DFT results

[r2SCAN+rVV10] SiMe2(NMe2)2 adsorbed on fluorinated rutile SnO2(110), with 4.7 terminal F and 4.7 bridging F per nm², adsorbed as the whole molecule, 0.78 per square nanometre (remark: the gap nearly closes, so it's sensitive to the cell and method): nonlocal dispersion term of the adsorption energy = -0.53 eV